Ru(cyclo[CCHCHCHCHCH])(chd) adsorbed on Ru(0001) precovered with 3.8 CO per nm², 1.59 nm² cell, chd: 1,3-cyclohexadiene by r2SCAN+rVV10//rev-vdW-DF2 (remark: the same calculation in rev-vdW-DF2 missed its lab check on clean surfaces) -> energy of formation from Ru(s), CH4(g) and H2(g) 11.28 eV, coverage-induced change in adsorption energy from the clean surface (positive if weaker) -0.14 eV
gaseous MnCp(CO)2(PH3) by ωB97M-V//PBE0-D3(BJ) -> ground-state multiplicity 1
SiF2 adsorbed on Mo(110) by rev-vdW-DF2 (remark: this method missed its lab check) -> surface binding energy of the adsorbate, Eb (negative if bound) -2.40 eV, formation energy E_f with respect to gaseous HF, SiH4 and H2 -3.50 eV
gas-phase dissociation AlH(vinyl) → AlH + C2H3 by CCSD(T)//ωB97X-D3(BJ) (remark: not checked against measurements) -> dissociation energy at 0 K 2.30 eV
gas-phase reaction B(OEt)3 → BH(OEt)2 + MeCHO by transition-state theory on ωB97M-V//PBE0-D3(BJ) (remark: not checked against measurements) -> log10 k∞ (s⁻¹) at 200 °C -17.9, log10 k∞ (s⁻¹) at 300 °C -12.3, log10 k∞ (s⁻¹) at 400 °C -8.4
Ru2Si [No. 62], Ru self-interstitial, displacing one Si atom from its lattice site by PBEsol + defect scattering theory (remark: not checked against measurements; less reliable, as a host atom has left its site; may depend on the cell's size) -> orientationally averaged specific residual resistivity (dilute limit) 110 μΩ cm per at.%
bare Ir(111) slab, C atom (bonded to H and 2 C, and to Ir of the surface; one of 2 alike) of intact adsorbed MgCp2, adsorbed at an areal density of 0.98/nm² by r2SCAN+rVV10 (remark: partly dissociated, with a bond stretched by over 18%) -> bond distance R(C–H) 1.10 Å, length of the C–C bond 1.47 Å, r(C_ads–Ir_surf) 2.19 Å, z − z(top heavy atom of the adsorbate-free surface) 2.3 Å
beta-Si3N4 [No. 176], Ge on the Si site, charge -1, spin 1/2, about Cs symmetry, nucleus: Si with 4 N at 1.73 to 1.74 Å, 4.51 Å from the atom with the most spin by r2SCAN on HSE06 geometries (remark: this charge is never the stable one) -> Voronoi spin population of the atom 0.005 electrons
an isolated pair of neutral Zn and Pt atoms, lowest electronic state found, the interaction energy over the bare nuclei's repulsion by scalar-relativistic r2SCAN (remark: not checked against measurements) -> screening function at an interatomic distance of 0.8 Å 0.0111, screening function at an interatomic distance of 0.9 Å 0.00753
reaction CO2* → CO* + O* on Rh(111) precovered with 6.0 CO per nm², in-plane cell area 1.01 nm² by RPBE//rev-vdW-DF2 (remark: the reactant is unbound in this method, so this means little) -> activation energy from the adsorbed reactant 1.31 eV
InGaZnO4 (amorphous), Ga atom (bonded to 4 O; 3.27 Å from the defect) at an O vacancy holding one H (charge +1; as H on metal; the missing O was bonded to 3 In and 1 Ga; nearest metals In at 2.1 Å, In at 2.2 Å, Ga at 2.3 Å, In at 2.3 Å and Ga at 3.3 Å) by LAK on r2SCAN geometries (remark: such values missed their lab check; a learned potential made the glass; the sign means little, as η is near 1) -> ⁷¹Ga quadrupolar coupling constant C_Q -13.5 MHz
Cu2O(100) with 5.6 bridging OH per nm² (a model of copper's native oxide), pentakis(dimethylamido)tantalum adsorbed, 1.43 nm² cell by transition-state theory on rev-vdW-DF2//r2SCAN+rVV10 (remark: not checked against measurements) -> Arrhenius E_des for intact molecular desorption at 250 °C 0.77 eV, log10(k_des/s⁻¹) for molecular desorption at 150 °C 9.7, log10(k_des/s⁻¹) for molecular desorption at 250 °C 11.5, log10(k_des/s⁻¹) for molecular desorption at 350 °C 12.6
SiH2Cl* dissociation to SiH2* + Cl* at the (110) surface of tungsten by rev-vdW-DF2 (remark: this method missed its lab check) -> activation energy from the adsorbed reactant 0.31 eV
gaseous Ru(tBu-dad), name: (1,4-di-tert-butyl-1,4-diazabutadiene)ruthenium by ωB97X-D3(BJ) (remark: a ground state's spin is unsure) -> ZPVE 7.842 eV
polar Pca2₁ phase of Hf0.5Zr0.5O2 with 18.8 cat.% La and compensating vacancies on 4.69% of O sites, σ = 0, single SQS configuration, Hf13Zr13La6O61 by HSE06 hybrid DFT (remark: not checked against measurements; the polar phase is strongly distorted) -> direction-averaged optical permittivity 4.42
gaseous TiOCl⁻, triplet, anion of: chlorooxotitanium by ωB97X-D3(BJ) -> harmonic vibrational wavenumber (mode 1 of 3, in increasing order) 143 cm⁻¹, harmonic vibrational wavenumber (mode 2 of 3, in increasing order) 332 cm⁻¹, harmonic vibrational wavenumber (mode 3 of 3, in increasing order) 975 cm⁻¹